With r²SCAN-D4//ωB97X-D3(BJ), we obtain for an intermediate of the gas-phase protolysis Ru(Me-amd)2(CO)2 + HI → Ru(Me-amd)I(CO)2 + HMe-amd (singlet, whose only reacting bonds are the old Ru-N and the new H-N; HMe-amd: N,N'-dimethylacetamidine, Me-amd: N,N'-dimethylacetamidinate) (remark: not checked against measurements) an enthalpy at 298 K relative to the separated reactants of -62.1 kJ/mol.
With optB88-vdW//rev-vdW-DF2, we obtain for SiCl4* → SiCl3* + Cl* on Br-precovered, Si-terminated tetragonal WSi2(112) (6.4 Br/nm²) (surface cell area 1.24 nm²) (remark: the same calculation in rev-vdW-DF2 missed its lab check on clean surfaces' barriers; the layer has a lower arrangement that the search missed; the surface itself rearranges; counts from the reactant's rearranged layer; the top may be too high, as its layer is in a higher form than the reactant's; the clean surface's value is doubtful; it binds differently on the clean surface) an energy of the transition state less that on the clean surface, both relative to the gas of 1.52 eV.
With DFT (PBEsol), we obtain for antipolar orthorhombic (Pbca) Hf0.5Zr0.5O2 with Se on 3.12% of the anion sites (zero pressure, one Hf16Zr16O62Se2 SQS) (remark: not checked against measurements) a shortest edge of the pseudocubic cell of 5.056 Å, a middle edge of the pseudocubic cell of 5.086 Å and a longest edge of the pseudocubic cell of 5.274 Å.
Calculations on MgZnO2 (Pmc21) with Ga on 6.25% of the Mg sites (1.3×10²¹ cm⁻³) (ordered alloy, periodic array of neutral dopants, at the undoped r2SCAN lattice, no spin-orbit coupling) with LAK on r²SCAN geometries (remark: not checked against measurements) yield a dopant scattering potential for electrons (rms matrix element times cell volume, between states 0.74 Å⁻¹ apart and 1.26 eV from the band edge) of 79 eV Å³.